CH₃CHCHC(ads) → CH₂CHCHC(ads) + H(ads) on NiAl(110) with mixed Al/Ni termination by RPBE//rev-vdW-DF2 (remark: not checked against measurements) -> reaction energy with each species adsorbed separately 0.29 eV